Computed values

crystal & space group & functional & result \\
\hline
C$_7$H$_{10}$S$_2$ & No. 43 & r²SCAN+rVV10 & hole effective mass along the a axis 4.0 m_0; b-axis hole effective mass 5.5 m_0; hole eff. mass (c direction) 5.9 m_0 \\
NaNpN2 & C2/m & DFT (r2SCAN) & effective mass of holes in a direction inclined at 2° to [101] 8.7 m_0; b-axis hole effective mass 26 m_0 \\
Sc$_3$O$_2$F$_5$ & No. 62 & DFT (r2SCAN) & hole effective mass along the a axis 0.79 m_0; hole eff. mass (c direction) 12 m_0 \\
sarcopside-type Fe$_3$(PO$_4$)$_2$ & - & r²SCAN+U & hole eff. mass (c direction) 32 m_0 \\
V(SO4)2 & P1 & r²SCAN+U & m$_h$ at 3° to [001] 20 m_0 \\
SrMnSeO$_6$ & No. 149 & r²SCAN+U & valence-band hole effective mass within the ab plane 17 m_0; hole eff. mass (c direction) 18 m_0 \\
Cs$_2$Mg$_3$F$_8$ & No. 12 & DFT (r2SCAN) & b-axis hole effective mass 7.6 m_0; effective hole mass along a direction 2° from the a axis 9.9 m_0; hole effective mass at 2 degrees from the direction perpendicular to the ab plane 13 m_0 \\
Al$_2$Se$_2$IBr & No. 8 & r²SCAN+rVV10 & b-axis hole effective mass 0.30 m_0; hole eff. mass (c direction) 4.9 m_0 \\
CsNa$_2$SbCl$_6$ & No. 146 & r²SCAN+rVV10 & valence-band hole effective mass within the ab plane 15 m_0; hole eff. mass (c direction) 32 m_0 \\
Cs$_2$Li$_2$NpS$_4$ & No. 12 & r²SCAN+rVV10 & b-axis hole effective mass 2.6 m_0; effective hole mass along a direction 6° from the a axis 6.7 m_0; hole effective mass at 6 degrees from the direction perpendicular to the ab plane 26 m_0 \\
Fr3Hg2F9 & P-3m1 & DFT (r2SCAN) & valence-band hole effective mass within the ab plane 2.3 m_0; hole eff. mass (c direction) 23 m_0 \\
ZnAuF$_6$ & No. 14 & DFT (r2SCAN) & b-axis hole effective mass 4.1 m_0; effective hole mass along a direction 2° from the a axis 4.5 m_0; hole effective mass at 2 degrees from the direction perpendicular to the ab plane 19 m_0 \\
CsRb$_2$LiO$_2$ & No. 58 & r²SCAN+rVV10 & b-axis hole effective mass 3.4 m_0; hole eff. mass (c direction) 5.7 m_0; hole effective mass along the a axis 8.5 m_0 \\